Simulation summary

When Mn_3/β-Si3N4(10-10), NH2 density 4.5 nm⁻², NH density 4.5 nm⁻² (most stable isomer lying flat on the surface) is calculated with r²SCAN+rVV10 (remark: may include a change of the surface itself; its magnetic state differs between methods), the shortest Mn-Mn bond length in the cluster is 2.66 Å, the shortest distance to a surface N atom is 2.18 Å, the cluster net charge from Bader analysis is 0.19 e, the Hirshfeld-partitioned net spin moment on the supported cluster is 12.9 Bohr magnetons and the E_adh (vs. isolated cluster at its as-adsorbed geometry, positive if bound) is 2.03 eV.